Simulation summary

crystal & space group & case & method & remark & result \\
\hline
Hg$_2$CdS$_2$Se & R3m, rhombohedral & -0.75% equibiaxial strain in (0001) & Stillinger-Weber (force field) & - & strain energy 1.055 meV atom⁻¹; ⟨σ$_∥$⟩ (tension positive) -0.875 GPa \\
Al$_4$CuAg$_2$ & R3m, rhombohedral & -1% equibiaxial strain in (0001) & HSE06 & - & strain energy 1.838 meV atom⁻¹; ⟨σ$_∥$⟩ (tension positive) -1.977 GPa \\
AlInAs$_2$ & P3m1, trigonal & under biaxial strain of -3% in the (11-20) plane, other dimensions fixed & PBEsol & - & strain energy 22.95 meV atom⁻¹; ⟨σ$_∥$⟩ (tension positive) -5.064 GPa \\
NbHf$_2$TiO$_8$ & Cm, monoclinic & uniaxial [001] strain of -1.2% & r²SCAN & - & strain energy 1.567 meV atom⁻¹; uniaxial stress (+ tensile, − compressive) -2.913 GPa \\
In$_3$ScS$_6$ & R-3, rhombohedral & -0.5% equibiaxial strain in (10-10) & PET-OMat-S (machine-learned potential) & - & strain energy 0.366 meV atom⁻¹; ⟨σ$_∥$⟩ (tension positive) -0.525 GPa \\
GaCuSi$_2$O$_6$ & R3, rhombohedral & -2% equibiaxial strain in (0001) & r²SCAN & - & strain energy 12.71 meV atom⁻¹; ⟨σ$_∥$⟩ (tension positive) -11.23 GPa \\
Ti$_2$Ba$_3$O$_7$ & Imm2, orthorhombic & -1% equibiaxial strain in (010) & rigid-ion Morse (force field) & doubtful & strain energy 1.725 meV atom⁻¹; ⟨σ$_∥$⟩ (tension positive) -1.951 GPa \\
ZnMg$_2$O$_3$ & I4/mmm, tetragonal & +0.5% equibiaxial strain in (100) & PBEsol & - & strain energy 0.446 meV atom⁻¹; ⟨σ$_∥$⟩ (tension positive) 1.784 GPa \\